Within DFT-r2SCAN, ScNbZn4 [F-43m, No. 216] is found to have an interband ε2 (0.5 eV) of 49, an interband ε2 (0.75 eV) of 41, an interband ε2 (1 eV) of 28, an interband ε2 (1.25 eV) of 22, an interband ε2 (1.5 eV) of 28 and an interband ε2 (2 eV) of 20.
Ag5BiS6 [C2/m, No. 12] was studied in DFT-r2SCAN, where its interband ε2 (0.5 eV) equals 53, its interband ε2 (0.75 eV) equals 35, its interband ε2 (1 eV) equals 21, its interband ε2 (1.25 eV) equals 12, its interband ε2 (1.5 eV) equals 11 and its interband ε2 (2 eV) equals 6.5.